Q: What does DFT-r2SCAN give for SrAl2HfO6 (space group I-42m)?
A: The density is 6.855 g/cm³, the mean distance to the nearest neighbour is 1.975 Å, the lattice constant a is 5.195 Å, the lattice constant c is 7.468 Å and the mean distance from the Hf site to its 4 nearest neighbours is 2.100 Å.